Within HSE06, Y2HfN3 (space group I4/mmm) is found to have a calculated electronic band gap of 0.00 eV.
rock-salt YSb (space group Fm-3m) was studied in r2SCAN-L, where its calculated electronic band gap equals 0.00 eV.
Within r²SCAN, YSc2CuAl3Ge2 (space group #38) is found to have a calculated electronic band gap of 0.00 eV.
Within LDA, the (0001) surface plane of calcium hafnate (space group #148) (10.1 Å thin film) is found to have a calculated electronic band gap of 3.51 eV.
Within vdW-DF-C09, the (100) surface plane of HfPt2Si2 (hafnium platinum silicide) (space group #139) (3.9 Å thin film) is found to have a calculated electronic band gap of 0.00 eV.
The (100) surface plane of Ru-Ir compound Ru5Ir4 (space group #139) (16.1 Å thin film) was studied in HSE06, where its calculated electronic band gap equals 0.00 eV.
Within HISS, inverse Heusler Fe2CoAl is found to have a calculated electronic band gap of 0.00 eV.
Within HSE06, the Eu-Ca-Sn-Pb compound EuCa2SnPb3 (space group #15) is found to have a calculated electronic band gap of 0.00 eV.